Simulation summary

Compound	System	Functional	Bulk modulus [GPa]	expt.
B4 ZnO	biaxially strained by +1.2% in the (0001) plane	DFT (PBEsol)	139	unstrained ZnO (wurtzite, P63mc): bulk modulus 139 GPa (low-temperature limit)